Simulation summary

* the reaction Zn(C2H5)2Cl* + RuCl3* → Ru(C2H5)Cl3* + Zn(C2H5)Cl* on Ru(0001): harmonic transition-state theory on optB88-vdW//rev-vdW-DF2 (remark: the same calculation in rev-vdW-DF2 missed its lab check on barriers; only an estimate, as no saddle converged; a reactant or product has no intact minimum) log10 of the site-normalized forward rate constant in s⁻¹ at unit coverages, 200 °C 11.7, log10 of the site-normalized forward rate constant in s⁻¹ at unit coverages, 300 °C 11.9, log10 of the site-normalized forward rate constant in s⁻¹ at unit coverages, 400 °C 12.0
* SiCl2OH(ads) → SiClOH(ads) + Cl(ads) on Si-terminated tetragonal MoSi2(112): harmonic transition-state theory on r2SCAN+rVV10//rev-vdW-DF2 (remark: the same calculation in rev-vdW-DF2 missed its lab check on barriers; the saddle has no imaginary mode on a rigid slab) decadic logarithm of the forward rate coefficient in s⁻¹ at 200 °C 10.6, decadic logarithm of the forward rate coefficient in s⁻¹ at 300 °C 11.0, decadic logarithm of the forward rate coefficient in s⁻¹ at 400 °C 11.3, log₁₀(k_−1/s⁻¹), reverse step, per site with θ = 1 for each reacting adsorbate, T = 300 °C 8.2
* the reaction MoO2* → MoO* + O* on Mo(110): harmonic transition-state theory on optB88-vdW//rev-vdW-DF2 (remark: the same calculation in rev-vdW-DF2 missed its lab check on barriers; the saddle has no imaginary mode on a rigid slab; an earlier saddle may be higher) decadic logarithm of the forward rate coefficient in s⁻¹ at 200 °C 11.0, decadic logarithm of the forward rate coefficient in s⁻¹ at 300 °C 11.3, decadic logarithm of the forward rate coefficient in s⁻¹ at 400 °C 11.5, log₁₀(k_−1/s⁻¹), reverse step, per site with θ = 1 for each reacting adsorbate, T = 300 °C 11.0
* forward step Al(CH3CH(CH2)CH3)* → Al* + CH3CH(CH2)CH3* on the mixed Al/Sc-terminated Al3Sc(111) surface: harmonic transition-state theory on RPBE//rev-vdW-DF2 decadic logarithm of the forward rate coefficient in s⁻¹ at 200 °C -0.8, decadic logarithm of the forward rate coefficient in s⁻¹ at 300 °C 1.6, decadic logarithm of the forward rate coefficient in s⁻¹ at 400 °C 3.3, log₁₀(k_−1/s⁻¹), reverse step, per site with θ = 1 for each reacting adsorbate, T = 300 °C 7.1
* decomposition of adsorbed BH2N(C(CH3)(NCH3))(CH3) to adsorbed BHN(C(CH3)(NCH3))(CH3) and adsorbed H over Co(0001): harmonic transition-state theory on optB88-vdW//rev-vdW-DF2 (remark: the same calculation in rev-vdW-DF2 missed its lab check on barriers) decadic logarithm of the forward rate coefficient in s⁻¹ at 200 °C 10.1, decadic logarithm of the forward rate coefficient in s⁻¹ at 300 °C 10.6, decadic logarithm of the forward rate coefficient in s⁻¹ at 400 °C 11.0, log₁₀(k_−1/s⁻¹), reverse step, per site with θ = 1 for each reacting adsorbate, T = 300 °C 11.6, log10 of the fraction of gas-phase collisions with the surface that lead to reaction at 300 °C 0.0
* reaction Ni(iPr-amd)* + H* → Ni* + HiPr-amd* on Al/Ni-terminated NiAl(110), HiPr-amd: N,N'-diisopropylacetamidine, iPr-amd: N,N'-diisopropylacetamidinate: harmonic transition-state theory on r2SCAN+rVV10//rev-vdW-DF2 (remark: the same calculation in rev-vdW-DF2 missed its lab check on barriers; the saddle is only one stage's, and another may be higher; a much lower path may exist; DFT didn't follow the whole path) log10 of the site-normalized forward rate constant in s⁻¹ at unit coverages, 200 °C -3.9, log10 of the site-normalized forward rate constant in s⁻¹ at unit coverages, 300 °C -0.9, log10 of the site-normalized forward rate constant in s⁻¹ at unit coverages, 400 °C 1.2, log₁₀(k_−1/s⁻¹), reverse step, per site with θ = 1 for each reacting adsorbate, T = 300 °C 6.2
* reaction H2* + Cl* → HCl* + H* on Si-terminated C49-TiSi2(021) (axes a < c < b): harmonic transition-state theory on optB88-vdW//rev-vdW-DF2 (remark: the same calculation in rev-vdW-DF2 missed its lab check on barriers) log10 of the site-normalized forward rate constant in s⁻¹ at unit coverages, 200 °C -5.2, log10 of the site-normalized forward rate constant in s⁻¹ at unit coverages, 300 °C -2.6, log10 of the site-normalized forward rate constant in s⁻¹ at unit coverages, 400 °C -0.8, log₁₀(k_−1/s⁻¹), reverse step, per site with θ = 1 for each reacting adsorbate, T = 300 °C 7.7
* reaction Al(CH3CH(CH3)O)(N(CH3)2)* → Al(N(CH3)2)* + CH3CH(CH3)O* on Al-terminated γ-TiAl(110): harmonic transition-state theory on rev-vdW-DF2 (remark: this method missed its lab check on barriers) decadic logarithm of the forward rate coefficient in s⁻¹ at 200 °C 4.7, decadic logarithm of the forward rate coefficient in s⁻¹ at 300 °C 6.3, decadic logarithm of the forward rate coefficient in s⁻¹ at 400 °C 7.4, log₁₀(k_−1/s⁻¹), reverse step, per site with θ = 1 for each reacting adsorbate, T = 300 °C 10.6
* surface step CH2CO* + O* → CHCO* + OH* on the (111) face of rhodium: harmonic transition-state theory on optB88-vdW//rev-vdW-DF2 (remark: the same calculation in rev-vdW-DF2 missed its lab check on barriers; a lower path, on which other bonds change too, may exist) log10 of the site-normalized forward rate constant in s⁻¹ at unit coverages, 200 °C -0.2, log10 of the site-normalized forward rate constant in s⁻¹ at unit coverages, 300 °C 2.3, log10 of the site-normalized forward rate constant in s⁻¹ at unit coverages, 400 °C 4.0, log₁₀(k_−1/s⁻¹), reverse step, per site with θ = 1 for each reacting adsorbate, T = 300 °C 2.2
* dissociation of adsorbed cyclo[C(CH2CH3)(SiI3)CHCHCHCH] into adsorbed EtCp and SiI3 on the Ru/Si-terminated (110) surface of CsCl-type RuSi: harmonic transition-state theory on r2SCAN+rVV10//rev-vdW-DF2 (remark: the same calculation in rev-vdW-DF2 missed its lab check on barriers; a lower path, on which other bonds change too, may exist; only an estimate, as no saddle converged) decadic logarithm of the forward rate coefficient in s⁻¹ at 200 °C 5.1, decadic logarithm of the forward rate coefficient in s⁻¹ at 300 °C 6.4, decadic logarithm of the forward rate coefficient in s⁻¹ at 400 °C 7.2, log₁₀(k_−1/s⁻¹), reverse step, per site with θ = 1 for each reacting adsorbate, T = 300 °C -10.3, log10 of the fraction of gas-phase collisions with the surface that lead to reaction at 300 °C 0.0
* decomposition of adsorbed Mo(NH)(CO)3 to adsorbed Mo(NH)(CO)2 and CO over the Mo/N-terminated (001) surface of β-Mo2N: harmonic transition-state theory on RPBE//rev-vdW-DF2 (remark: only an estimate, as no saddle converged) decadic logarithm of the forward rate coefficient in s⁻¹ at 200 °C 9.5, decadic logarithm of the forward rate coefficient in s⁻¹ at 300 °C 10.1, decadic logarithm of the forward rate coefficient in s⁻¹ at 400 °C 10.5, log₁₀(k_−1/s⁻¹), reverse step, per site with θ = 1 for each reacting adsorbate, T = 300 °C 9.4
* splitting of an adsorbed NCCN molecule into 2 CN adspecies on Ir(211): harmonic transition-state theory on RPBE//rev-vdW-DF2 decadic logarithm of the forward rate coefficient in s⁻¹ at 200 °C 9.2, decadic logarithm of the forward rate coefficient in s⁻¹ at 300 °C 10.0, decadic logarithm of the forward rate coefficient in s⁻¹ at 400 °C 10.6, log₁₀(k_−1/s⁻¹), reverse step, per site with θ = 1 for each reacting adsorbate, T = 300 °C 1.7
* decomposition OH* → H* + O* on the Si-terminated RhSi(011) slab (MnP prototype, axes b < a < c): harmonic transition-state theory on RPBE//rev-vdW-DF2 decadic logarithm of the forward rate coefficient in s⁻¹ at 200 °C -2.7, decadic logarithm of the forward rate coefficient in s⁻¹ at 300 °C 0.0, decadic logarithm of the forward rate coefficient in s⁻¹ at 400 °C 1.9, log₁₀(k_−1/s⁻¹), reverse step, per site with θ = 1 for each reacting adsorbate, T = 300 °C 9.9
* CH2CH_ads → C2H2_ads + H_ads on aluminum-terminated Al3Ti(110): harmonic transition-state theory on r2SCAN+rVV10//rev-vdW-DF2 (remark: the same calculation in rev-vdW-DF2 missed its lab check on barriers) decadic logarithm of the forward rate coefficient in s⁻¹ at 200 °C 6.8, decadic logarithm of the forward rate coefficient in s⁻¹ at 300 °C 7.9, decadic logarithm of the forward rate coefficient in s⁻¹ at 400 °C 8.6, log₁₀(k_−1/s⁻¹), reverse step, per site with θ = 1 for each reacting adsorbate, T = 300 °C 6.8
* surface reaction SiI3N(C(CH3)(NCH3))(CH3)(ads) → SiI2N(C(CH3)(NCH3))(CH3)(ads) + I(ads) on IrSi(011) with Si termination (lattice parameters b < a < c): harmonic transition-state theory on RPBE//rev-vdW-DF2 (remark: a lower, chelated state may have been missed; the reactant is unbound in this method, so this means little) decadic logarithm of the forward rate coefficient in s⁻¹ at 200 °C 11.4, decadic logarithm of the forward rate coefficient in s⁻¹ at 300 °C 11.6, decadic logarithm of the forward rate coefficient in s⁻¹ at 400 °C 11.7
* surface reaction TiNF3* + H* ⟶ TiNF2* + HF* on the N/Ti-terminated TiN(100) slab: harmonic transition-state theory on r2SCAN+rVV10//rev-vdW-DF2 (remark: the same calculation in rev-vdW-DF2 missed its lab check on barriers; freeing the products takes more than this barrier; a reactant or product has no intact minimum) log10 of the site-normalized forward rate constant in s⁻¹ at unit coverages, 200 °C -8.0, log10 of the site-normalized forward rate constant in s⁻¹ at unit coverages, 300 °C -4.3, log10 of the site-normalized forward rate constant in s⁻¹ at unit coverages, 400 °C -1.7
* HCHO* → CH2* + O* on the Al-terminated θ-CuAl2(001) surface: harmonic transition-state theory on optB88-vdW//rev-vdW-DF2 (remark: the same calculation in rev-vdW-DF2 missed its lab check on barriers) decadic logarithm of the forward rate coefficient in s⁻¹ at 200 °C 8.0, decadic logarithm of the forward rate coefficient in s⁻¹ at 300 °C 9.0, decadic logarithm of the forward rate coefficient in s⁻¹ at 400 °C 9.7, log₁₀(k_−1/s⁻¹), reverse step, per site with θ = 1 for each reacting adsorbate, T = 300 °C -7.0, log10 of the fraction of gas-phase collisions with the surface that lead to reaction at 300 °C 0.0
* surface step CH3CO* + O* → CH2CO* + OH* on the (111) face of nickel: harmonic transition-state theory on optB88-vdW//rev-vdW-DF2 (remark: the same calculation in rev-vdW-DF2 missed its lab check on barriers; the barrier may be too low, as DFT didn't follow the whole path) log10 of the site-normalized forward rate constant in s⁻¹ at unit coverages, 200 °C 1.2, log10 of the site-normalized forward rate constant in s⁻¹ at unit coverages, 300 °C 3.1, log10 of the site-normalized forward rate constant in s⁻¹ at unit coverages, 400 °C 4.5, log₁₀(k_−1/s⁻¹), reverse step, per site with θ = 1 for each reacting adsorbate, T = 300 °C 7.4
* splitting of surface-bound AlH2(acac) into AlH2* and acac* at Cu(111), acac: acetylacetonate: harmonic transition-state theory on rev-vdW-DF2 (remark: this method missed its lab check on barriers; only an estimate, as no saddle converged; further bonds break past the saddle) decadic logarithm of the forward rate coefficient in s⁻¹ at 200 °C -7.9, decadic logarithm of the forward rate coefficient in s⁻¹ at 300 °C -4.1, decadic logarithm of the forward rate coefficient in s⁻¹ at 400 °C -1.5, log₁₀(k_−1/s⁻¹), reverse step, per site with θ = 1 for each reacting adsorbate, T = 300 °C 11.7, log10 of the fraction of gas-phase collisions with the surface that lead to reaction at 300 °C -9.8
* F–P bond scission of PF* to F* + P* over the Si termination of NiSi2(111): harmonic transition-state theory on RPBE//rev-vdW-DF2 decadic logarithm of the forward rate coefficient in s⁻¹ at 200 °C 8.2, decadic logarithm of the forward rate coefficient in s⁻¹ at 300 °C 9.0, decadic logarithm of the forward rate coefficient in s⁻¹ at 400 °C 9.6, log₁₀(k_−1/s⁻¹), reverse step, per site with θ = 1 for each reacting adsorbate, T = 300 °C -7.2
* formation of SiI* and iPr-amd* from SiIN(C(CH3)(NCH(CH3)2))(CH(CH3)2)* on the CoSi(100) surface terminated by Co and Si atoms, iPr-amd: N,N'-diisopropylacetamidinate: harmonic transition-state theory on rev-vdW-DF2 (remark: this method missed its lab check on barriers; no saddle, as the path falls straight to the products) decadic logarithm of the forward rate coefficient in s⁻¹ at 200 °C 12.1, decadic logarithm of the forward rate coefficient in s⁻¹ at 300 °C 12.2, decadic logarithm of the forward rate coefficient in s⁻¹ at 400 °C 12.2, log₁₀(k_−1/s⁻¹), reverse step, per site with θ = 1 for each reacting adsorbate, T = 300 °C 7.1
* the reaction Ta(NH)Cl4* → Ta(NH)Cl3* + Cl* on N-terminated ε-TaN(10-11): harmonic transition-state theory on optB88-vdW//rev-vdW-DF2 (remark: the same calculation in rev-vdW-DF2 missed its lab check on barriers; a bond is so stretched that an adsorbate may be little more than its pieces; the path may not begin at the reactant's pose) decadic logarithm of the forward rate coefficient in s⁻¹ at 200 °C 11.6, decadic logarithm of the forward rate coefficient in s⁻¹ at 300 °C 11.7, decadic logarithm of the forward rate coefficient in s⁻¹ at 400 °C 11.8